{"formula": "w-BN", "xc": "r2SCAN", "orientationally averaged effective hole mass (harmonic average) [m_e]": 0.666}